Computed values

formula	case	theory	remark	core-level Pt 4f7/2 binding energy (from the Fermi level, calibrated to one measured line) [eV]	core-level Pt 4f7/2 binding-energy shift (relative to the substrate's own line) [eV]
Pt(111) (clean surface)	surface Pt atom (bonded to 9 Pt, and to F of the adsorbate; 0.1 Å above the adsorbate-free surface's top heavy atom; one of 2 alike) beside reacted NF3 (split into FN (on Pt) and 2 × F (on Pt)), adsorbate coverage of 0.94 per nm²	RPBE ΔSCF on r2SCAN+rVV10 geometries	its lab check passed, but had no case like this; other products may be lower	71.43	0.36